First-principles data

Calculations on cyclo[CH(O)CHCHCHCH] adsorbed on Ru(10-11) with optB88-vdW//rev-vdW-DF2 (remark: the same calculation in rev-vdW-DF2 missed its lab check) yield a formation energy (against H2O(g), CH4(g) and H2(g)) of 3.87 eV.